According to r²SCAN, CsRbK₄Te₂H₂ in I4/mmm, no. 139 (-4.5% axial strain in the [110] direction) has a lattice parameter a of 7.625 angstrom, a c-axis lattice parameter of 11.25 angstrom, a D_calc of 3.214 g cm⁻³, a ⟨dNN⟩ of 2.926 angstrom, a shortest bond length from Te to its first coordination sphere of 3.812 angstrom and a maximum first-shell bond length around tellurium of 3.955 angstrom. According to r²SCAN, wolframite-type indium vanadate (biaxially strained by -3% in the (001) plane) has a computed min. direct gap of 1.940 eV.